Computed values

[PBEsol ΔSCF on r2SCAN+rVV10 geometries] Ru(0001), with a quarter layer of O in hcp hollows (2×2), surface Ru atom (bonded to O and 9 Ru, and to Br of the adsorbate; 1.1 Å below the adsorbate-free surface's top heavy atom; one of 5 alike) beside reacted Br2 (split into 2 × Br (on Ru)), coverage 0.99 per nm² (remark: other products may be lower): Ru 3d5/2 XPS peak position on a Fermi-referenced binding-energy scale calibrated with one measured line = 280.20 eV, Ru 3d5/2 binding energy shift relative to the substrate peak = 0.21 eV
[RPBE ΔSCF on r2SCAN+rVV10 geometries] bare, unpassivated (110) RuAl, surface Ru atom (bonded to 6 Al and 4 Ru, and to Si of the adsorbate; 0.1 Å above the adsorbate-free surface's top heavy atom; one of 2 alike) beside reacted SiCl2 (split into ClSi (on Al and Ru) and Cl (on Al and Ru)), adsorbate coverage of 1.00 per nm² (remark: its lab check passed, but had no case like this; its calibration, in a metal, may not carry over; other products may be lower): Ru 3d5/2 XPS peak position on a Fermi-referenced binding-energy scale calibrated with one measured line = 278.85 eV
[r2SCAN ΔSCF on r2SCAN+rVV10 geometries] adsorbate-free Mo(110), Ru atom (bonded to 8 C, and to Mo of the surface) of intact adsorbed RuCpEt(CO)2, adsorbate coverage of 0.89 per nm² (remark: its lab check passed, but had no case like this; its calibration, in a metal, may not carry over; less sure for a transition metal in a compound): Ru 3d5/2 XPS peak position on a Fermi-referenced binding-energy scale calibrated with one measured line = 280.58 eV
[r2SCAN ΔSCF on r2SCAN+rVV10 geometries] gaseous ruthenium tetroxide (RuO4), Ru atom (bonded to 4 O), one molecule in free space (remark: its lab check passed, but lacked some of these elements; its calibration, in a metal, may not carry over; functionals disagree widely; less sure for a transition metal in a compound): Ru 3d5/2 photoelectron peak position on a vacuum-referenced binding-energy scale calibrated with one experimental line = 295.65 eV